Computed values

amorphous InGaZnO4, Ga atom (with a share of the trapped electrons; neighbours O at 1.89, 1.90 and 1.99 Å; nearest metal Zn at 2.58 Å; 1.32 Å from the defect) at an O vacancy (charge 0; the missing O was bonded to 2 Ga and 1 Zn; nearest metals Ga at 1.3 Å, Zn at 1.9 Å, Ga at 2.5 Å, Ga at 3.1 Å and Zn at 3.4 Å) / HSE06 on r2SCAN geometries (remark: such values missed their lab check; a learned potential made the glass) / quadrupole coupling C_Q of ⁷¹Ga: -16.4 MHz / field-gradient asymmetry η: 0.36
methylated amorphous SiO2 (a model of SiOCH), with 2.8 Si-CH3 and 1.4 OH per nm², reaction [C2H3O2]* + CoCp2 → C5H5* + [C2H3O2]Co(C5H5) (CoCp2 = bis(cyclopentadienyl)cobalt) at a full inhibitor layer of acetic acid (bound by AcOH + OH* → C2H3O2* + H2O; 0.7 per nm²), 1.45 nm² cell / optB88-vdW//r2SCAN+rVV10 (remark: not checked against measurements; one patch of a glass that a learned potential made; the slab may have a lower form) / reaction energy (from the separated reactants to the separated products): 1.32 eV
clean (0001) facet of Ru, reaction [CHO2]* + Ru(tmm)(CO)3 → [CHO2]Ru(tmm)(CO)2* + CO (Ru(tmm)(CO)3 = tricarbonyl(trimethylenemethane)ruthenium) at a full inhibitor layer of HCOOH (bound by HCOOH → CHO2* + ½ H2; 7.6 per nm²), 1.57 nm² cell / r2SCAN+rVV10 (remark: not checked against measurements; an unconfirmed saddle) / transition-state energy (relative to the separated reactants): 1.90 eV / activation barrier (from the adsorbed state): 2.51 eV
Cu/W(2 ML)/Mo(110) (single adatom, pseudomorphic film) / RPBE (remark: not checked against measurements; the added element's arrangement is assumed) / hopping diffusion barrier in the easiest direction: 0.251 eV
amorphous HfO2 with 6.7 OH per nm², reaction Hf(NMe2)4 → HfC8H24N4(H)* (in which the surface's O-H bond parts, with what it took from the surface in brackets; Hf(NMe2)4 = tetrakis(dimethylamido)hafnium) at a full inhibitor layer of pivalic acid (bound by tBuCOOH + OH* → C5H9O2* + H2O; 3.3 per nm²), 1.19 nm² cell, gas at 10 Pa / transition-state theory on ωB97M-V//r2SCAN+rVV10 (remark: not checked against measurements; a product has no bond to the surface, and might desorb; an unconfirmed saddle; one patch of a glass that a learned potential made; the product can fall back, so it assumes a further step that takes 1 s; with estimated vibrations) / log10 of the net rate per site in s⁻¹, ignoring competing reactions (150 °C): -26.9 / log10 of the net rate per site in s⁻¹, ignoring competing reactions (250 °C): -25.8 / log10 of the net rate per site in s⁻¹, ignoring competing reactions (350 °C): -25.0
bare (0001) β-Si3N4, Si atom (in C3H9Si; bonded to 3 C, and to N of the surface) of the adsorbed product of the step SiMe3(NMe2) → SiMe3* + NMe2*, coverage 0.67 per nm² / r2SCAN+rVV10 (remark: the surface is metastable, as it has a lower form; the product may have lower forms) / shortest bond length Si-C: 1.86 Å / longest bond length Si-C: 1.92 Å / bond length Si-N (to the surface): 1.79 Å / height above the adsorbate-free surface's top heavy atom: 1.4 Å